DFT results

compound; space group; case; functional; result
Ag4In2SbSn; Pmm2, No. 25; -; PBE; longest Sn–neighbour distance in the first coordination sphere 3.368 Å
ordered Sn0.5Ge0.5; C2/m, No. 12; (010) plane strained biaxially by +4.5%; PBEsol; "longest Sn–neighbour distance in the first coordination sphere 3.322 Å; strain perpendicular to the (010) plane -7.877 %"